Calculated properties

Task: estimate the r²SCAN ΔSCF on r²SCAN+rVV10 geometries result for a surface Mo atom (bonded to 10 Mo, and to N of the adsorbate; 0.2 Å above the adsorbate-free surface's top heavy atom; one of 2 alike) beside intact adsorbed Hf(NMe2)4 on bare (110)-oriented molybdenum surface (adsorbate coverage of 0.89 per nm²) (remark: its lab check passed, but had no case like this).
Answer: Mo 3d5/2 XPS peak position on a Fermi-referenced binding-energy scale calibrated with one measured line 227.82 eV, ΔBE(Mo 3d5/2) vs. the substrate peak -0.08 eV, ΔBE_initial(Mo 3d5/2) vs. substrate peak 0.03 eV and Mo 3d5/2 final-state shift vs. the substrate line -0.11 eV